Calculated properties

Crystal & Case & Theory & Remark & Result \\
\hline
Ru in place of Co at the Σ3 (112)[1$\bar{1}$0] symmetric tilt boundary of CaF2-structure CoSi$_{2}$ & on the Co site under the strongest compression, 1 solute/1.04 nm² & r2SCAN meta-GGA & not checked against measurements & segregation energy from a substitutional site in bulk CoSi2 (negative if bound) 0.05 eV \\
substitution of Si by Mo at the coincidence interface formed by the Si-terminated (111) surface of CoSi$_{2}$ and the (0001) surface of β-Si$_{3}$N$_{4}$ & solute occupying the most open Si site, one per 0.49 nm², surface cells matched 4:1, rotated by 0°, Si$_{3}$N$_{4}$ strained -1.2% and -1.2% & r2SCAN meta-GGA & not checked against measurements; an idealized interface, with no sites tried inside the Si3N4; depends on the coverage, as the cell is narrow & segregation energy from a substitutional site in bulk CoSi2 (negative if bound) -0.15 eV \\
C substituting for Si at the coincidence interface of Si-terminated CoSi2(111) with N-terminated wurtzite AlN(000-1) & one solute atom per 1.10 nm², matched at 9:13 surface cells, rotated by 13.9°, AlN strained by 0.7% and 0.7% & r2SCAN meta-GGA & not checked against measurements; an idealized interface, with no sites tried inside the AlN; may depend strongly on the coverage & segregation energy from a substitutional site in bulk CoSi2 (negative if bound) (most stable site) -0.96 eV \\
Ru substituting for Si at the coincidence interface of Si-terminated CoSi2(111) with Ru(0001) & one solute atom per 0.86 nm², matched at 7:13 surface cells, rotated by 5.2°, Ru strained by 2% and 2% & DFT (PBEsol) & not checked against measurements; an idealized interface, with no sites tried inside the Ru; the solute relaxes over 1 Å off that site & segregation energy from a substitutional site in bulk CoSi2 (negative if bound) (most stable site) -0.23 eV \\